With r2SCAN+SOC, we obtain for MnCoNi$_{14}$ (Amm2) a Mn orbital magnetic moment (spin quantization axis along b) of 0.015 μ_B, an orbital moment per Mn atom (M ∥ c) of 0.015 μ_B and an orbital moment per Co atom (M ∥ c) of 0.075 μ_B.